Calculated properties

compound  space group  system  functional  remark  result
loss of neutral CO from IrH(CO)⁻ to form IrH⁻ in the gas phase  -  -  ωB97M-V//ωB97X-D3(BJ)  not checked against measurements; includes a large, rough spin-orbit shift  dissociation energy (T = 0 K) 3.05 eV
uncovered (110) face of tungsten  -  surface W atom (bonded to 10 W, and to 2 C of the adsorbate; level with the adsorbate-free surface's top heavy atom; one of 2 alike) beside intact adsorbed 3-hexyne, adsorbate coverage of 0.88 per nm²  RPBE ΔSCF on r2SCAN+rVV10 geometries  its lab check passed, but had no case like this  E_B(W 4f7/2) (E_F = 0, calibrated to one experimental line) 31.36 eV; W 4f7/2 CLS relative to the substrate component -0.04 eV
ZrO2:Sr (Pca2₁, 3.12% cation-site substitution, 1.56% of O sites vacant for charge balance)  -  (001) film, +2% epitaxial strain, one Zr31SrO63 SQS supercell  HSE06 on r2SCAN+rVV10 geometries  not checked against measurements  calculated VBM–CBM gap (counting any defect levels) 4.99 eV
m-hafnium(IV) oxide  -  fluorine incorporated on the oxygen sublattice (F_O), three-coordinate oxygen site, charge state -1, defect density 1 × 10^20 cm^-3, without electron-phonon scattering  PBEsol (partly with r2SCAN force constants) + T-matrix and Boltzmann transport  the same calculation in r2SCAN missed its lab check on dopants that give free carriers; the defect's scattering is probably a little low; the change in the bonds probably reaches beyond the atoms calculated; the host's anharmonic force constants fit less well than usual; sensitive to a small gap between the defect's levels  avg. phonon-defect relaxation rate 1/τ_def (f = 1.5 THz) 4.4 ns⁻¹; avg. phonon-defect relaxation rate 1/τ_def (f = 2 THz) 15 ns⁻¹; avg. phonon-defect relaxation rate 1/τ_def (f = 3 THz) 60 ns⁻¹; avg. phonon-defect relaxation rate 1/τ_def (f = 4 THz) 71 ns⁻¹; avg. phonon-defect relaxation rate 1/τ_def (f = 6 THz) 63 ns⁻¹; avg. phonon-defect relaxation rate 1/τ_def (f = 8 THz) 92 ns⁻¹
Al3Ti (titanium trialuminide)  #139  aluminum atoms randomly occupying titanium lattice sites, 6.2 point defects per 100 sites of the D0₂₂ lattice, corresponding to 25% of the titanium sites  DFT-PBEsol  -  typical Ti–Ti NN distance 3.83 Å; typical separation of Ti from its nearest Al neighbour 2.71 Å; typical Al–Al NN distance 2.72 Å
Si–Si bond scission in SiH2(OH)-Si(SiH3)(GeH3)2 (SiGe cluster model) by aqueous F⁻  -  1 M etchant, 3 more waters treated explicitly, associative channel  ωB97M-V/C-PCM//B3LYP-D4  this method missed its lab check; the change with temperature is unreliable  log10 of the Eyring rate constant per bond (s⁻¹) at 80 °C and 1 M etchant 5.4
reaction MoCp2* → Mo(Cp)* + (Cp)* on Mo/N-terminated β-Mo2N(001)  -  -  rev-vdW-DF2  -  Mo–C distance in the transition state, breaking bond 3.39 Å; abs(ν_imag) at the TS, rigid slab 137 cm-1; net adsorbate charge at the transition state from Bader analysis -0.72 e; zero-point energy correction to the forward activation energy -0.07 eV
gas-phase reaction SiMe3(NEtMe) → SiHMe3 + MeN=CHMe  -  -  ωB97M(2)//PBE0-D3(BJ)  not checked against measurements  reaction enthalpy ΔH_r at T = 298 K 127.6 kJ mol⁻¹
the reaction MoOCl4* → MoOCl3* + Cl* on Si-terminated tetragonal MoSi2(112) precovered with 12.1 O per nm²  -  1.24 nm² cell  harmonic transition-state theory on optB88-vdW//rev-vdW-DF2  the same calculation in rev-vdW-DF2 missed its lab check on clean surfaces' barriers; the surface itself rearranges; an adsorbed state may be short-lived; it may split as it lands; the layer has a lower arrangement that the search missed; may include a further rebuilding of the surface  log10 of the forward rate coefficient in s⁻¹ at 200 °C 9.5; log10 of the forward rate coefficient in s⁻¹ at 300 °C 10.4; log10 of the forward rate coefficient in s⁻¹ at 400 °C 11.1
Si (elemental silicon)  #227  Al_Si at the (111) intrinsic stacking fault, charge state -1, relative to its bulk site  r2SCAN (VASP)  not checked against measurements  site energy ΔE in a hexagonal (ABA) stacking environment, 0.4 Å from the central plane of the planar defect -0.053 eV; site energy ΔE in a hexagonal (ABA) stacking environment, 2.8 Å from the central plane of the planar defect -0.036 eV; segregation energy in a cubic-stacked layer 3.6 Å from the fault centre -0.019 eV; segregation energy in a cubic-stacked layer 5.9 Å from the fault centre -0.002 eV; segregation energy in a cubic-stacked layer 9.8 Å from the fault centre -0.002 eV
the aqueous cleavage of the Si-N bond of Si(CH3)(NH2)2-NHSiH3 (a cluster model of SiCN) by F⁻  -  3 further explicit waters, etchant at 1 mol/L, associative path  ωB97M-V/C-PCM//B3LYP-D4  this method missed its lab check; in ωB97M-V/SMD it lies below a neighboring minimum, so is no barrier from that side  Gibbs energy ΔG of the Si–N bond-breaking transition state TS3 at 25 °C referenced to infinitely separated reactants 79.9 kJ mol⁻¹
fourth transition state in the aqueous cleavage of the Si-O bond of Si-OH at a corner of the cage Si4O6, whose other corners bear H (a cluster model of SiO2) by HF  -  3 further explicit waters, etchant at 1 mol/L, associative path; at this point: Si-O breaks and H transfer  ωB97M-V/SMD//B3LYP-D4  -  WBI(Si–O_leaving) 0.04; net atomic charge of the silicon centre from intrinsic atomic orbitals 1.91 e; IAO-derived partial atomic charge on the O being displaced -0.76 e
HfSiO4 in the amorphous state  -  one H2O molecule, bottleneck geometry for a single cell: centre to nearest atom of the empty glass 1.46 Å, ring composition 2 Hf, 5 Si and 7 O, shortest guest–glass separation H···O 1.60 Å  r2SCAN on r2SCAN+rVV10 geometries  not checked against measurements; a learned potential made the glass; for the intact gas, which may also react with the glass; a lower path may be missing  bottleneck energy of the easiest permeation path through the glass, relative to the permeant in vacuum 0.89 eV; E_a for diffusion (highest transition state on the easiest route through the glass vs. the most stable site) 2.04 eV
underdense amorphous InGaZnO4 of density 5.53 g/cm³  -  O atom (neighbours Zn at 1.87 Å (which has 4 O), In at 2.06 Å (5 O), In at 2.13 Å (6 O)), defect-free quenched configuration #2, spectral broadening 1 eV, measured ZnO peak used as the energy calibration standard  r2SCAN with a full core hole  not checked against measurements; a learned potential made the glass  X-ray absorption cross-section σ at O K-edge peak 1 of 2 0.96 Mb; σ_peak (O K-edge, 2nd of 2 peaks) 0.74 Mb
4H-SiC (P63mc) with N on 2.78% of the C sites (1.3×10²¹ cm⁻³)  -  periodic array of neutral dopants, site beside 4 Si (hexagonal), at the undoped r2SCAN lattice, site symmetry 3m, no spin-orbit coupling  DFT-r2SCAN  the same calculation in HSE06 missed its lab check; another form is close in energy, and other methods may prefer it  calculated electron-induced band gap change in the pristine host (jellium model, equal carrier density) -0.012 eV; m*_opt (undoped host + jellium, same electron concentration) 0.443 m_e; bare plasma frequency ω_p of the dopant-free host with equally many electrons in jellium 2.05 eV
the gas-phase ion-pair formation e⁻ + Ir(Me-amd)(CO) → Ir(CO)⁺ + Me-amd⁻ + e⁻  -  Me-amd: N,N'-dimethylacetamidinato  PBE0-D3(BJ)//ωB97X-D3(BJ)  not checked against measurements  minimum energy thermochemically required for the reaction at 0 K 10.50 eV